Computed values

AgInMnZn (space group P4mm), -0.75% [110] uniaxial strain / DFT (LDA) (remark: doubtful) / spin polarisation near the Fermi level: -41.69 %
Ag3NiPd (space group P2/m), 8 GPa / DFT (r2SCAN) (remark: doubtful) / spin polarisation near the Fermi level: -37.63 % / maximum atom-resolved spin moment: 0.613 μB
Dy2InOSc (space group P4/mmm) / DFT (PBEsol) / spin polarisation near the Fermi level: -87.10 % / maximum atom-resolved spin moment: 4.573 μB
CaCo2Zr (space group P4/mmm) / vdW-DF-cx / spin polarisation near the Fermi level: 10.04 % / maximum atom-resolved spin moment: 0.411 μB
Al4FeMn3 (space group P4/mmm), +3% equibiaxial strain in (110), other strain components zero / DFT (PBEsol) (remark: doubtful) / spin polarisation near the Fermi level: -27.71 % / E_strain: 22.41 meV atom⁻¹
Au2CrO2 (space group P-3m1), -1% biaxial strain parallel to (0001) / WC / spin polarisation near the Fermi level: 86.19 % / maximum atom-resolved spin moment: 2.344 μB
CoCu2NPd (space group P4/mmm), -4.5% equibiaxial strain in (001), other strain components zero / DFT (r2SCAN) / spin polarisation near the Fermi level: -60.13 % / maximum atom-resolved spin moment: 1.619 μB / average in-plane stress (tensile positive): -23.67 GPa
CrInO2 (space group R-3m), +1.5% equibiaxial strain in (11-20), other strain components zero / DFT (PBEsol) (remark: doubtful) / spin polarisation near the Fermi level: 70.37 %
Cd2Pd6V3Zn (space group Cmmm) / DFT (r2SCAN) / spin polarisation near the Fermi level: 34.09 % / maximum atom-resolved spin moment: 1.559 μB
Co3CuTi2 (space group R-3m) / DFT (r2SCAN) (remark: doubtful) / spin polarisation near the Fermi level: -29.06 % / maximum atom-resolved spin moment: 1.603 μB
CdCo3Ge2 (space group P6/mmm) / DFT (r2SCAN) (remark: doubtful) / spin polarisation near the Fermi level: -35.96 %
F2Mn2OSe2Sr2 (space group I4/mmm), 12 GPa / DFT (PBEsol) / spin polarisation near the Fermi level: -15.56 % / maximum atom-resolved spin moment: 2.353 μB
AgCo3Ru2 (space group P4/mmm) / vdW-DF2 / spin polarisation near the Fermi level: -17.18 % / maximum atom-resolved spin moment: 1.305 μB
Cu3Au-type NiPt3 / DFT (LDA) (remark: doubtful) / spin polarisation near the Fermi level: -38.62 %